First-principles data

MgRh2Si (space group Cmcm), (001) face, 10.5 Å film by DFT (PBEsol) → average DOS within approximately ±0.2 eV of the Fermi level 0.446 states/eV per atom
Sc6IrCo5 (space group Cmmm), (010) surface, 19.7 Å film by DFT (PBEsol) → average DOS within approximately ±0.2 eV of the Fermi level 0.661 states/eV per atom, maximum atom-resolved spin moment 0.000 μB
PrCd2 (space group P6/mmm), (10-10) face, 8.8 Å film by r2SCAN meta-GGA → average DOS within approximately ±0.2 eV of the Fermi level 1.706 states/eV per atom, spin polarisation near the Fermi level 54.23 %, maximum atom-resolved spin moment 2.277 μB
IrRhNi2 (space group I-4m2) by r2SCAN meta-GGA → average DOS within approximately ±0.2 eV of the Fermi level 1.248 states/eV per atom, Fermi-surface average of v_F 3.055 10⁵ m/s